Simulation summary

| crystal | space group | case | theory | electron effective mass m* [m₀] |
|---|---|---|---|---|
| w-aluminum nitride | - | ε = +3% along [112̄0], all other strain components zero | revPBE+D3(BJ) | 0.34 |
| SnGe₇Te₈ | Cm | - | rVV10 | 0.26 |
| Ge₄S₂SeTe | Pm | (001) biaxial strain, ε = +1% | LDA | 0.22 |
| Tl₃AsSe₂S | Cm | ε = +1.6% along [001], all other strain components zero | PBE | 0.36 |